First-principles data

transition-state theory on rev-vdW-DF2//r2SCAN+rVV10 predicts that RuO4 adsorbed on a full inhibitor layer of ethanol (bound by EtOH → C2H5O* + ½ H2; 6.7 per nm²), less one molecule per cell, on bare TiN(100) (1.78 nm² cell) (remark: not checked against measurements; with estimated vibrations) has an activation energy for molecular desorption from the Arrhenius equation at 250 °C of 5.22 eV, a log10 of the molecular desorption rate constant in s⁻¹ at 150 °C of -44.4, a log10 of the molecular desorption rate constant in s⁻¹ at 250 °C of -32.5 and a log10 of the molecular desorption rate constant in s⁻¹ at 350 °C of -24.5.
transition-state theory on optB88-vdW//r2SCAN+rVV10 gives tricarbonyl(trimethylenemethane)ruthenium adsorbed on a full inhibitor layer of acetic acid (bound by AcOH + OH* → C2H3O2* + H2O; 6.7 per nm²) on amorphous HfO₂ surface with an OH density of 6.7 nm⁻² (1.19 nm² of surface per supercell) (remark: not checked against measurements; one patch of a glass that a learned potential made; with estimated vibrations) an activation energy for molecular desorption from the Arrhenius equation at 250 °C of 0.71 eV, a log10 of the molecular desorption rate constant in s⁻¹ at 150 °C of 9.1, a log10 of the molecular desorption rate constant in s⁻¹ at 250 °C of 10.7 and a log10 of the molecular desorption rate constant in s⁻¹ at 350 °C of 11.8.
transition-state theory on optB88-vdW//r2SCAN+rVV10 gives trimethylaluminium adsorbed on a full inhibitor layer of bis(dimethylamino)dimethylsilane (bound by SiMe2(NMe2)2 + H* → SiC4H12N* + C2H7N; 2.1 per nm²), less one molecule per cell, on amorphous SiO2 with 4.1 OH per nm² (1.45 nm² cell) (remark: not checked against measurements; one patch of a glass that a learned potential made; the reference layer relaxed to a lower form; the slab has a lower form; with estimated vibrations) an activation energy for molecular desorption from the Arrhenius equation at 250 °C of 1.12 eV, a log10 of the molecular desorption rate constant in s⁻¹ at 150 °C of 4.3, a log10 of the molecular desorption rate constant in s⁻¹ at 250 °C of 6.9 and a log10 of the molecular desorption rate constant in s⁻¹ at 350 °C of 8.6.
transition-state theory on rev-vdW-DF2//r2SCAN+rVV10 gives HCOOH adsorbed on clean (110) facet of W (1.13 nm² of surface per supercell) (remark: this method missed its lab check on desorption) an activation energy for molecular desorption from the Arrhenius equation at 250 °C of 1.73 eV, a log10 of the molecular desorption rate constant in s⁻¹ at 150 °C of -2.3, a log10 of the molecular desorption rate constant in s⁻¹ at 250 °C of 1.7, a log10 of the molecular desorption rate constant in s⁻¹ at 350 °C of 4.3 and a log10 of the molecular desorption rate constant in s⁻¹ at 450 °C of 6.2.